First-principles data

According to PET-OMAD-S (machine-learned potential), trigonal GaCuS2 (P3m1) (remark: doubtful: the cell is unstable against strain in DFT) has an elastic stiffness coefficient c11 of 53.86 GPa, an elastic stiffness coefficient c12 of 132.2 GPa, an elastic stiffness coefficient c13 of 64.33 GPa, an elastic stiffness coefficient c33 of 174.3 GPa and an elastic stiffness coefficient c44 of -8.53 GPa.
According to PET-OMAD-S (machine-learned potential), trigonal In2GaNAs2 (P3m1) (remark: doubtful: the cell is unstable against strain in DFT) has an elastic stiffness coefficient c11 of 38.17 GPa, an elastic stiffness coefficient c12 of 94.97 GPa, an elastic stiffness coefficient c13 of 46.94 GPa, an elastic stiffness coefficient c33 of 144.5 GPa and an elastic stiffness coefficient c44 of 24.26 GPa.
At the PET-OMat-S (machine-learned potential) level, Cu2InSb (P4/mmm) shows an elastic stiffness coefficient c11 of 69.69 GPa, an elastic stiffness coefficient c12 of 67.19 GPa, an elastic stiffness coefficient c13 of 64.60 GPa, an elastic stiffness coefficient c33 of 84.48 GPa and an elastic stiffness coefficient c44 of -6.91 GPa.
According to PBE, tetragonal MgCuPCl (P4/mmm) (remark: doubtful: the cell is unstable against strain in DFT) has an elastic stiffness coefficient c11 of 28.42 GPa, an elastic stiffness coefficient c12 of 90.15 GPa, an elastic stiffness coefficient c13 of 43.95 GPa, an elastic stiffness coefficient c33 of 168.5 GPa and an elastic stiffness coefficient c44 of 29.69 GPa.
According to PBEsol, GaSn2 (Fm-3m) has an elastic stiffness coefficient c11 of 56.90 GPa, an elastic stiffness coefficient c12 of 46.27 GPa and an elastic stiffness coefficient c44 of -5.71 GPa.
According to vdW-DF-cx, rhombohedral InAlPCl (R3m) has an elastic stiffness coefficient c11 of -544.4 GPa, an elastic stiffness coefficient c12 of 649.5 GPa, an elastic stiffness coefficient c13 of 15.07 GPa, an elastic stiffness coefficient c33 of 34.20 GPa and an elastic stiffness coefficient c44 of -7.29 GPa.
According to PET-MAD-S 1.6 (machine-learned potential), NaCuTiN2 (P-4m2) has an elastic stiffness coefficient c11 of 175.9 GPa, an elastic stiffness coefficient c12 of 97.17 GPa, an elastic stiffness coefficient c13 of 22.19 GPa, an elastic stiffness coefficient c33 of 93.27 GPa and an elastic stiffness coefficient c44 of -0.15 GPa.
At the PET-OMAD-S (machine-learned potential) level, rhombohedral ScAlB2N4 (R3m) shows an elastic stiffness coefficient c11 of 333.9 GPa, an elastic stiffness coefficient c12 of 159.9 GPa, an elastic stiffness coefficient c13 of 106.5 GPa, an elastic stiffness coefficient c33 of 602.3 GPa and an elastic stiffness coefficient c44 of -28.42 GPa.